{"formula": "α-GeS", "case": "Br_S center, 12.5% Br doping, +1.2% biaxial strain in the (100) plane", "xc": "rev-vdW-DF2", "cell length a [Å]": 10.80, "unit-cell parameter b [Å]": 3.732, "c [Å]": 4.331, "average nearest-neighbor distance at the 3-coordinate dopant site [Å]": 2.863, "volume change per atom [%]": 2.393}
{"formula": "Cd5SeTe4", "sg": "R3m, rhombohedral", "case": "Bi_Te center (site 1 of 4), substitution level 1/16", "xc": "DFT-PBE", "cell length a [Å]": 4.616, "c [Å]": 56.95, "average nearest-neighbor distance at the 4-coordinate dopant site [Å]": 2.891, "volume change per atom [%]": 0.369}